First-principles data

Compound, Space group, Method, Result
LiBaIrF6, F-43m, r2SCAN, bulk modulus 65 GPa
orthorhombic ReRuOs(113) slab, Ama2, r2SCAN, surface energy 3.5 J/m²